HISS gives the Zr₂GaC(112̄0) surface [R3m, rhombohedral] (film thickness 9.9 Å) a calculated band gap of 0.0 eV.